First-principles data

Compound  System  Functional  Remark  Result
Si DB with Si_2O backbonding near the interface of HfO2/SiO2/Si(001)  0.6 Å into the Si from interface 1, the upper (001) face of Si against SiO2, total charge 0, reaction: Si-H + H′2 → Si-H′ + HH′  r²SCAN  one path at one site in one model; more than one step, with one saddle converged; the same calculation in HSE06 missed its lab check  activation barrier in the forward direction 1.77 eV; reverse barrier 2.26 eV
hydroxylated (010) surface of β-Ga2O3 with terminal and bridging OH densities of 5.8 and 5.8 nm⁻², respectively  reaction O-H* + (O)2GaMe* → (O)3Ga* + CH4 (later ligand exchange; following O-H* + GaMe3 → O-GaMe2* + CH4 and then O-H* + O-GaMe2* → (O)2GaMe* + CH4; the grafted Ga is bonded to two O and two OH of the surface), slab model with a 1.37 nm² lateral cell  transition-state theory on RPBE//r²SCAN+rVV10  r2SCAN+rVV10 missed its lab check on barriers  log10 of k in 1/s for the activated step at a temperature of 100 °C -5.9; log10 of k in 1/s for the activated step at a temperature of 200 °C -2.0; log10 of k in 1/s for the activated step at a temperature of 300 °C 0.6; log10 of k in 1/s for the activated step at a temperature of 400 °C 2.4